NiCu$_{2}$ intermetallic in P$\bar{3}$m1, (10$\bar{1}$0)-oriented surface, slab thickness = 10.8 Å / DFT-HSE06 (remark: doubtful: it includes the strain energy of another functional's geometry) / surface energy: 1.75 J/m2
MgNiIn intermetallic in Pnma, (010)-oriented surface, slab thickness = 10.7 Å / DFT-r2SCAN / surface energy: 1.05 J/m2
Fe$_{3}$As (iron arsenide) in P6$_{3}$/mmc, (10$\bar{1}$0)-oriented surface, slab thickness = 4.3 Å / DFT (LDA) (remark: doubtful: it includes the strain energy of another functional's geometry) / surface energy: 1.86 J/m2
BaSrMgAs2 in Cmc21, (100) surface, 4.5 Å film / DFT-PBEsol / surface energy: 0.72 J/m2
Te(001) surface in Pm$\bar{3}$m, slab thickness = 16.2 Å / DFT-PBEsol / surface energy: 0.24 J/m2
NiAu$_{5}$In$_{4}$ intermetallic in C2/m, (010)-oriented surface, slab thickness = 8.0 Å / DFT-r2SCAN / surface energy: 0.76 J/m2
beta-Cr2N in P-31m, (10-10) surface, 16.3 Å film / MACE-MPA-0 (machine-learned potential) / surface energy: 2.58 J/m2
SrCuZn$_{3}$ intermetallic in Cmcm, (100)-oriented surface, slab thickness = 12.0 Å / DFT-PBEsol / surface energy: 0.90 J/m2